First-principles data

elementary step RuF5* + B* → RuF4* + BF* on Ru(0001) | optB88-vdW//rev-vdW-DF2 (remark: the same calculation in rev-vdW-DF2 missed its lab check; further bonds break past the saddle) | energy barrier measured from the isolated adsorbed reactants: 0.67 eV
the reaction MoH2(EtCp)2* + O* → MoH2(cyclo[C(CHCH3)CHCHCHCH])(EtCp)* + OH* on Mo(110) | RPBE//rev-vdW-DF2 | energy barrier measured from the isolated adsorbed reactants: 1.69 eV